DFT results

formula, symmetry, functional, density [g/cm³], energy above competing phases [meV/atom], cohesive energy [eV/atom], states at Fermi level [per eV per atom]
Ti24S25, #5, r2SCAN, 4.35, 28, 5.43, 0.18
Nb4SiC3 MAX phase, -, r2SCAN, 7.19, 57, 7.27, 0.45